Computed values

At the r2SCAN level, a neutral silver vacancy (site 2 of 2) in Ag$_{3}$Au$_{12}$Cr (P4/mmm) (32-site supercell, all Δμ = 0 relative to the elemental phases) shows a formation enthalpy of 0.64 eV.
According to r2SCAN+D3(BJ), the (010) surface of Sc2V2O7 (C2/m) (13.3 Å film) has a magnetic moment per atom of 0.18 μB/atom.
According to WC, the (0 0 1) facet of Ba$_{2}$Si (dibarium silicide) (Pnma) (10.0 Å thick layer) (remark: doubtful: it includes the strain energy of another functional's geometry) has a surface energy σ of 0.44 J m-2.
According to r2SCAN, the (1 0 0) facet of ZnCd$_{2}$S$_{2}$Te (Imm2) (6.2 Å thick layer) (remark: doubtful: the cells may differ in a second way, such as a distortion that only some of them made, so their differences needn't come from the stated change) has an EA of 3.76 eV.